DFT results

CdSr3CaO5 [Cm] was studied in hybrid DFT (HSE06) (remark: doubtful: it includes the strain energy of another functional's geometry), where its mixing enthalpy with respect to C2/m CdSr4O5 and C2/m CdCa4O5 equals 14.17 meV/atom.